monoclinic ZrSe₃(001)/cubic LaAlO₃(110) heterojunction by r2SCAN+rVV10 with HSE06 band edges → band offset VBM(film) − VBM(substrate) 1.33 eV, band offset CBM(film) − CBM(substrate) -2.59 eV
cubic InAs(100)/trigonal BaZnO₂(011̄2) stack by r2SCAN+rVV10 → work of interfacial separation 1.16 J m-2, shortest interfacial contact distance 2.10 angstrom, interface dipole potential 0.83 eV
Ga₀.₂₅Al₀.₇₅N/Ga₀.₁₂₅Al₀.₈₇₅N heterojunction grown on GaN(0001) by HSE06+SOC (remark: this method failed a lab check: barrier for holes) → band offset VBM(first layer) − VBM(second layer) 0.048 eV
largely disordered Ta₃Ba gate electrode on a-Al₂O₃, with 7 interfacial O atoms per nm² by r²SCAN (remark: a learned potential made the glass; this method failed its lab check) → gate electrode EWF 3.087 eV
monoclinic NbAs₂(001)/orthorhombic K₂S₃(110) stack by r2SCAN+rVV10 (remark: this method failed a lab check: work of separation) → work of interfacial separation 1.55 J m-2
interface between Ru₂P and Ge(110) by r²SCAN → interfacial energy γ 0.57 J m-2
1L-MoSTe/1L-MoSeS by HSE06 with r2SCAN's spin-orbit shift → theoretical band gap Eg of the bottom layer 1.938 eV, theoretical band gap Eg of the top layer 1.490 eV
CaSn0.75Ti0.25O3/LaGa0.75Sc0.25O3 on LaGa0.75Sc0.25O3(001) by a dielectric-dependent hybrid+SOC (remark: this method failed a lab check: barrier for electrons) → band offset CBM(second layer) − CBM(first layer) 1.314 eV
Rh(111)/SiO₂(100) (rutile type) stack by r2SCAN+rVV10 → interlayer distance at the interface 2.76 angstrom
Sr₃W gate electrode on a-HfO₂ by r2SCAN with HSE06 band edges (remark: a learned potential made the glass; doubtful) → hole injection barrier 4.584 eV
orthorhombic LaYO₃(001)/orthorhombic K₂PtS₂(011) stack by r2SCAN+rVV10 → work of interfacial separation 0.61 J m-2, shortest interfacial contact distance 2.50 angstrom, interface dipole potential 0.89 eV
rhombohedral Al₂O₃(011̄2)/cubic TaC(100) stack by r2SCAN+rVV10 (remark: this method missed its lab check) → out-of-plane static dielectric constant of the film 9.91
1L-HfNBr/1L-MoS₂ by r2SCAN+rVV10 → E_bind 15.77 meV Å⁻², van der Waals gap 3.478 angstrom, interface dipole energy -0.086 eV
β-Ga1.5Al0.5O3/β-Ga1.25Al0.75O3 heterojunction grown on β-Ga1.25Al0.75O3(001) by a dielectric-dependent hybrid+SOC (remark: this method failed a lab check: barrier for holes) → band offset VBM(first layer) − VBM(second layer) 0.089 eV
orthorhombic ScAlN₂(110)/bcc Mo(110) stack by r2SCAN+rVV10 (remark: this method missed its lab check) → out-of-plane static dielectric constant of the film 10.3
Zn(0001)/bixbyite-type Sc₂O₃(110) stack by r2SCAN+rVV10 with HSE06 band edges → electron injection barrier 2.03 eV